Computed values

crystal	system	method	remark	result
a single Cr adatom at an A step (with a square microfacet) of Pd(111)	-	transition-state theory on r²SCAN+rVV10 with PBEsol's prefactor	this method missed its lab check on barriers; the slab's magnetism may be an artefact	step-edge diffusion hop rate per path along the lower side of the step at 25 °C 840000 s⁻¹; step-edge diffusion hop rate per path along the lower side of the step at 100 °C 1.9e+07 s⁻¹; step-edge diffusion hop rate per path along the lower side of the step at 250 °C 6.8e+08 s⁻¹; step-edge diffusion hop rate per path along the lower side of the step at 400 °C 5e+09 s⁻¹
single adatom of Ru at a step of type A (square microfacet) on Ru(0001), its edge row having W in every third site	-	transition-state theory on RPBE with PBEsol's prefactor	the same calculation in r2SCAN+rVV10 missed its lab check on barriers; the added element's arrangement is assumed	single-path rate of terrace migration by hopping at 25 °C 40 s⁻¹; single-path rate of terrace migration by hopping at 100 °C 6200 s⁻¹; single-path rate of terrace migration by hopping at 250 °C 2e+06 s⁻¹; single-path rate of terrace migration by hopping at 400 °C 4.9e+07 s⁻¹
clean Ni(111) surface	Cl atom (in ClMoO2; bonded to Mo) of reacted MoO2Cl2 (split into ClMoO2 (on Ni) and Cl (on Ni)), at a coverage of 1.20/nm²	r²SCAN on r²SCAN+rVV10 geometries	other products may be lower	Cl Bader charge (ground state) -0.52 e; QTAIM charge of Cl in the presence of the core hole, including the hole's charge 0.03 e; extra electrons in the adsorbate's Bader volumes with the core hole relative to the ground state (overestimate of charge transfer) 0.78
GaN	pair made of an As dopant on a N site and a F dopant on a N site (AsN–FN), μ_tot(q = +1) = 1 μB, μ_tot(q = 0) = 0 μB	HISS	one charge is never the lowest (negative U); such values missed their lab check	vertical PL energy, conduction band electron captured by the defect at q = +1 0.49 eV; vertical defect-to-conduction-band transition energy, initial charge 0 2.78 eV; Eem^vert (h⁺ capture, initial q = 0) 1.28 eV; Franck-Condon photoionization energy for hole release from charge +1 3.57 eV